## Ti2IrPtGe2 (space group No. 115)
PET-OMAD-S (machine-learned potential) results
V/N: 17.2 A^3/atom

## ZrNbAl2Ga2 (space group Imm2)
HSE06 results
enthalpy of formation: -0.46 eV per atom

## BeHg4Se5 (space group No. 82), ε_biax = -1% in the (001) plane
PBEsol results
lowest Γ-point phonon frequency excluding acoustic modes (imaginary reported as negative): 26.40 1/cm

## inverse Heusler Mn2RuSn (space group No. 216), ε_biax = -1.5% in the (111) plane
HISS results
V/N: 15.7 A^3/atom

## Mg2Hg5STe6 (space group No. 160)
PBEsol results
enthalpy of formation: -0.35 eV per atom

## Mg3SOSe (space group Cc)
PBEsol results
V/N: 19.2 A^3/atom

## CaLuNO (space group No. 51)
DD-RSH-CAM results
computed min. direct gap: 3.225 eV

## LaAgSi (space group No. 119)
vdW-DF2 results
computed VBM–CBM gap: 0.00 eV